Computed values

Pb4SnTe5 (space group C2/m) / GGA-PBEsol (remark: doubtful) / electron effective mass: 0.12 m₀